| Crystal | Symmetry | Case | Theory | Result |
|---|---|---|---|---|
| CrV5Si2(100) surface | P-4m2, #115 | top layer a half layer of V, then V2Si | DFT (r2SCAN) | E_vac − E_F 3.96 eV |
| alpha-alumina | - | Ge-Ge pair (Ge_Al–Ge_Al) | hybrid DFT (HSE06) | (0/2+) charge transition level above the VBM 5.06 eV; (0/2+) charge transition level below the CBM 3.05 eV; (2−/0) charge transition level above the VBM 6.06 eV; (2−/0) charge transition level below the CBM 2.05 eV |